Task: estimate the PBEsol on rescaled r2SCAN geometries result for F diffusing interstitially in TiSi₂ (titanium disilicide) [Fddd] (a < b < c) (remark: not checked against measurements; by separate channels that join only at a higher energy).
Answer: E_m in the (010) plane (w/o ZPE) 0.29 eV and energy barrier to diffusion parallel to the (010) plane with zero-point vibrational energy from r2SCAN 0.29 eV